SG4 gives V_Al^{0} (next to 8 Al and 4 Ti) in tetragonal TiAgAl2 (P4mm, no. 99) (32-atom supercell, referenced to the pure elements) (remark: doubtful: it includes the strain energy of another functional's geometry) a formation energy E_f of 1.78 eV.